CsCuThSe2S (space group #63) / HSE06 hybrid DFT / calculated Eg^dir 2.71 eV / calculated Eg^SOC 2.67 eV
tetragonal sodium tantalum oxide (space group #127) / HSE06 hybrid DFT / calculated Eg^dir 4.27 eV / calculated Eg^SOC 3.67 eV [measured: NaTaO3 (orthorhombic perovskite, Pnma): band gap 4.0 eV; NaTaO3 (perovskite): band gap 4.0 eV (approximate value)]
Ca3GeI2 (space group C2/m) / HSE06 hybrid DFT / calculated Eg^dir 1.36 eV
Sr2TiGeO6 (space group #225) / HSE06 hybrid DFT / calculated Eg^dir 4.40 eV / calculated Eg^SOC 4.38 eV
tin(IV) selenide (SnSe2) (space group #142) / HSE06 hybrid DFT / calculated Eg^dir 1.75 eV [measured: SnSe2 (CdI2 type (C6), P-3m1): smallest direct gap 1.62 eV (direct transition, optical absorption)]
Mg7Co2O9 (magnesium cobalt oxide) (space group #12) / HSE06 hybrid DFT / calculated Eg^dir 4.50 eV / calculated density 4.27 g/cm3 / signed distance to the hull of all other phases (positive above) 3 meV per atom
Rb2Pt2CuAg intermetallic (space group #59) / HSE06 hybrid DFT / calculated Eg^dir 0.22 eV / calculated Eg^SOC 0.00 eV
AlSb (space group F-43m) / HSE06 hybrid DFT / calculated Eg^dir 2.24 eV / calculated Eg^SOC 1.55 eV [measured: smallest direct gap 2.3 eV (zincblende, 0 K, at zone centre), band gap 1.58 eV (sphalerite, 300 K, indirect)]
ordered Rb0.5Li0.5CaI3 (space group #2) / HSE06 hybrid DFT / calculated Eg^dir 5.09 eV
Li2MgNi3O8 (lithium magnesium nickel oxide) (space group #186) / HSE06 hybrid DFT / calculated Eg^dir 2.75 eV
CsAlGeO4 (space group #28) / HSE06 hybrid DFT / calculated Eg^dir 4.67 eV / calculated Eg^SOC 4.66 eV
LiSm2SbO6 (space group #14) / HSE06 hybrid DFT (remark: 4f levels left out) / calculated Eg^dir 6.24 eV